MoWN2 (P-3m1, #164), under biaxial strain of -1% in the (11-20) plane by PBEsol => near-Fermi-level density of states (DOS, window half-width ≈ 0.2 eV) 0.421 states/eV per atom, average electron speed at the Fermi level 7.541 10⁵ m/s, E(ε) − E(0) 5.308 meV/atom, mean in-plane stress σ_∥ (positive = tensile) -8.182 GPa